Calculated properties

[r2SCAN+rVV10 with HSE06 band edges] monoclinic Ba2Bi2O5(100)/rhombohedral BaSnF6(11-20) heterointerface: valence band lineup (Ba2Bi2O5 measured from BaSnF6) = 4.94 eV, conduction band lineup (Ba2Bi2O5 measured from BaSnF6) = -0.0848 eV
[r2SCAN+rVV10 with HSE06 band edges] cubic AgCl(111)/rhombohedral SnSb2Te4(0001) heterointerface: valence band lineup (AgCl measured from SnSb2Te4) = -0.396 eV, conduction band lineup (AgCl measured from SnSb2Te4) = 1.74 eV
[r2SCAN+rVV10 with HSE06 band edges] zinc-blende ZnTe(100)/cubic Si(100) heterointerface: valence band lineup (ZnTe measured from Si) = -0.574 eV, conduction band lineup (ZnTe measured from Si) = 0.344 eV [measured: the interface of Si with ZnTe: valence band offset = 0.85 eV (in size, amorphous Si on cleaved ZnTe, photoemission), conduction band offset = 0.3 eV (ZnTe's edge is the higher, amorphous Si on cleaved ZnTe, photoemission)]
[r2SCAN+rVV10 with HSE06 band edges] defect chalcopyrite ZnAl2Se4(001)/tetragonal Cu2CdGeSe4(001) heterointerface: valence band lineup (ZnAl2Se4 measured from Cu2CdGeSe4) = -0.776 eV, conduction band lineup (ZnAl2Se4 measured from Cu2CdGeSe4) = 1.63 eV
[r2SCAN+rVV10 with HSE06 band edges] I-42m Cu2CdSnTe4(101) on P63/mmc MoTe2(0001): valence band lineup (Cu2CdSnTe4 measured from MoTe2) = 0.392 eV, conduction band lineup (Cu2CdSnTe4 measured from MoTe2) = -0.304 eV
[r2SCAN+rVV10 with HSE06 band edges] rhombohedral NaNO3(10-11)/hexagonal GaN(11-20) heterointerface: valence band lineup (NaNO3 measured from GaN) = -2.09 eV, conduction band lineup (NaNO3 measured from GaN) = -0.157 eV
[r2SCAN+rVV10 with HSE06 band edges] R-3m Bi2Se3(0001) on P63/mmc BN(0001): valence band lineup (Bi2Se3 measured from BN) = 0.892 eV, conduction band lineup (Bi2Se3 measured from BN) = -4.40 eV
[r2SCAN+rVV10 with HSE06 band edges] I-42d AgAlTe2(101) on Pnma Ca3SiO(100): valence band lineup (AgAlTe2 measured from Ca3SiO) = -1.09 eV, conduction band lineup (AgAlTe2 measured from Ca3SiO) = 0.320 eV
[r2SCAN+rVV10 with HSE06 band edges] trigonal Te(10-10)/monoclinic PbTi3O7(100) heterointerface: valence band lineup (Te measured from PbTi3O7) = 1.10 eV, conduction band lineup (Te measured from PbTi3O7) = -1.77 eV
[r2SCAN+rVV10 with HSE06 band edges] Pnma Sr2Si(100) on F-43m CdTe(110): valence band lineup (Sr2Si measured from CdTe) = 0.978 eV, conduction band lineup (Sr2Si measured from CdTe) = 0.479 eV
[r2SCAN+rVV10 with HSE06 band edges] tetragonal K2HgO2(110)/orthorhombic Ta3N5(001) heterointerface: valence band lineup (K2HgO2 measured from Ta3N5) = -1.80 eV, conduction band lineup (K2HgO2 measured from Ta3N5) = -0.750 eV
[r2SCAN+rVV10 with HSE06 band edges] triclinic CaGe2O5(10-1)/rhombohedral Bi2GeTe4(0001) heterointerface: valence band lineup (CaGe2O5 measured from Bi2GeTe4) = -2.40 eV, conduction band lineup (CaGe2O5 measured from Bi2GeTe4) = 1.92 eV